First-principles data

r²SCAN predicts that Ba2Sr2Pt3 [C2/m, no. 12] has a nearest neighbours (Sr–Pt) of 3.01 Å and a nearest neighbours (Ba–Pt) of 3.24 Å.

r²SCAN gives BaPd2Sn5 [Immm, no. 71] a field gradient Vzz (Ba) of 0.90 ×10²¹ V/m², a field gradient's asymmetry (Ba) of 0.80, a quadrupole coupling size (Ba) of 5.14 MHz, a highest NQR line (Ba) of 2.83 MHz, a field gradient Vzz (Pd) of 1.69 ×10²¹ V/m² and a field gradient's asymmetry (Pd) of 0.05.

r²SCAN gives Sr2MgAu2 [P4/mbm, no. 127] a resistivity times mean free path along worst axis of 22.3 ×10⁻¹⁶ Ω m².

r²SCAN gives Pd4Cu3Zn [I4/mmm] a states at the Fermi level per eV per atom of its element (Pd 4d) of 0.15, a states at the Fermi level per eV per atom of its element (Cu 3d) of 0.15 and a states at the Fermi level per eV per atom of its element (Zn 3d) of 0.007.

r²SCAN gives Ca3Pd3Pt [Cmcm, no. 63] an energy of formation of -0.7 eV/atom.

r2SCAN+rVV10 gives La3GaBr3 [Pm-3m, no. 221] a mean Bader charge (La) of 1.43 e, a mean Bader charge (Ga) of -1.77 e and a mean Bader charge (Br) of -0.84 e.

r2SCAN+rVV10 predicts that Hf2Sb3Te [Cm, no. 8] has a mean Bader charge (Hf) of 1.48 e, a mean Bader charge (Sb) of -0.67 e and a mean Bader charge (Te) of -0.96 e.

r2SCAN+rVV10 gives ThTeS [Pnma, no. 62] a mean Bader charge (Th) of 2.21 e, a mean Bader charge (Te) of -0.99 e and a mean Bader charge (S) of -1.22 e.

r2SCAN+rVV10 predicts that Cs2SCl6 [Fm-3m, no. 225] has a nearest neighbours (S–Cl) of 2.34 Å and a nearest neighbours (Cs–Cl) of 3.58 Å.

r²SCAN gives LaPt2Sn [P63/mmc, no. 194] a reflectance (450 nm) of 39 %, a reflectance (550 nm) of 33 %, a reflectance (633 nm) of 49 % and a reflectance (650 nm) of 51 %.

r2SCAN+rVV10 gives Ba2Cu2ThTe5 [C2/m, no. 12] an energy of formation of -1.3 eV/atom.

r²SCAN gives CaLaRhAu [Amm2] an electrons per atom (filled shells, La 5d) of 2.2, a band centre from the Fermi level (filled shells, La 5d) of -2.26 eV, an electrons per atom (filled shells, La 4f) of 0.2, a band centre from the Fermi level (filled shells, La 4f) of -1.73 eV, an electrons per atom (filled shells, Rh 4d) of 8.6 and a band centre from the Fermi level (filled shells, Rh 4d) of -1.96 eV.

r²SCAN predicts that Sr2MgPd4Ge3 [P-4m2] has a states at the Fermi level per eV per atom of its element (Sr 4d) of 0.50, a states at the Fermi level per eV per atom of its element (Pd 4d) of 0.30, a states at the Fermi level per eV per atom of its element (Ge 4s) of 0.043 and a states at the Fermi level per eV per atom of its element (Ge 4p) of 0.74.

r2SCAN + SOC predicts that FrVTeO6 [Imma, no. 74] has a valence spin splitting of 0.00 meV, a valence spin splitting coefficient α of 0.00 eV Å, a conduction spin splitting of 0.00 meV and a conduction spin splitting coefficient α of 0.00 eV Å.

r2SCAN+rVV10 predicts that NaAg2PSe4 [I-42m, no. 121] has a field gradient Vzz (Na) of 0.39 ×10²¹ V/m², a field gradient's asymmetry (Na) of 0.00, a quadrupole coupling size (Na) of 0.979 MHz, a highest NQR line (Na) of 0.489 MHz, a field gradient Vzz (Ag) of 7.53 ×10²¹ V/m² and a field gradient's asymmetry (Ag) of 0.00.

r²SCAN predicts that MgCu3 [I4/mmm, no. 139] has an interband ε2 (3 eV) of 10 and an interband ε2 (5 eV) of 5.2.

r²SCAN gives TaNbCu2Al2 [Amm2, no. 38] (remark: metallic, and in good metals electrons carry most of the heat) a bulk over shear modulus of 1.65, a longitudinal sound speed of 6.05 km/s, a transverse sound speed of 3.50 km/s, a mean sound speed of 3.89 km/s, a Debye temperature of 476 K and a minimum lattice thermal conductivity of 1.2 W/(m K).

HSE predicts that AgBi(CO3)2 [C2/c, no. 15] has a calculated least direct gap of 4.65 eV, a calculated band gap with spin-orbit coupling of 3.80 eV and a calculated least direct gap with spin-orbit coupling of 3.96 eV.

r²SCAN gives LaMoFe11 [Imm2, no. 44] a field gradient Vzz (La) of 8.85 ×10²¹ V/m², a field gradient's asymmetry (La) of 0.43, a quadrupole coupling size (La) of 44.1 MHz, a highest NQR line (La) of 9.27 MHz, a field gradient Vzz (Mo) of 7.47 ×10²¹ V/m² and a field gradient's asymmetry (Mo) of 0.73.

r²SCAN gives Zr8N7 [C2/m, no. 12] a bulk modulus of 237 GPa.

r2SCAN+rVV10 gives K3Tb2ScS6 [C2/m, no. 12] a distance to the next valence band of 0.00 eV.

r²SCAN predicts that ScHf2Mn9 [P1, no. 1] has an energy of formation of -0.1 eV/atom.

r2SCAN+rVV10 gives Sr2Sb [I4/mmm, no. 139] (remark: metallic, and in good metals electrons carry most of the heat) a bulk over shear modulus of 1.35, a longitudinal sound speed of 3.73 km/s, a transverse sound speed of 2.28 km/s, a mean sound speed of 2.51 km/s, a Debye temperature of 224 K and a minimum lattice thermal conductivity of 0.41 W/(m K).

r²SCAN predicts that ZrTiSbP [P63mc, no. 186] has an elastic constant (C11) of 190 GPa, an elastic constant (C12) of 72.6 GPa, an elastic constant (C13) of 89.3 GPa, an elastic constant (C33) of 204 GPa and an elastic constant (C44) of 113 GPa.

r²SCAN gives ScHfNi4Ga2 [P-6m2, no. 187] an absorption of a small sphere in water (400 to 700 nm) of 18 μm²/μm³ and an absorption of a small sphere in water (700 to 1350 nm) of 5.9 μm²/μm³.

r²SCAN predicts that NaAgCu2Cl4 [I-42m, no. 121] has a quadrupole coupling size (Cl) of 13.6 MHz and a highest NQR line (Cl) of 6.90 MHz.

r2SCAN shifted to the HSE06 gap predicts that Sr2YAgS4 [P2/m] has a refractive index at 589 nm (at 37° from a) of 2.37, a refractive index at 589 nm (along b) of 2.41 and a refractive index at 589 nm (at 18° from c) of 2.44.

r²SCAN gives CrAl3 [I4/mmm] a nearest neighbours (Al–Al) of 2.70 Å and a nearest neighbours (Cr–Al) of 2.70 Å.

r²SCAN predicts that Ca2Pt4ZnGe3 [P-4m2] (remark: elastically unstable) has a density of 10.2 g/cm³.

r²SCAN gives K2MgSnO4 [I-4, no. 82] an energy of formation of -2.0 eV/atom.

r2SCAN+rVV10 predicts that Cs4SeF2 [Cmcm, no. 63] has a volume of 33 Å³/atom.

r²SCAN gives Ba3NbF10 [Cmcm] a distance to the next valence band of its spin of 0.00 eV.